* gas-phase reaction WCl5 + HF → WFCl4 + HCl: CCSD(T)//PBE0-D3(BJ) (remark: spin-orbit coupling is treated only roughly) reaction enthalpy at 298 K -11.9 kJ/mol